1. initial complex formed between MoO₂Cl₂ and CH₃SH in the gas phase before protolytic cleavage to MoO₂(CH₃S)Cl and HCl, multiplicity = 1: ωB97X-D3(BJ) H–Cl distance (bond formed in the reaction) 3.07 angstrom, Mayer bond order of the new H–Cl bond made by the reaction 0.00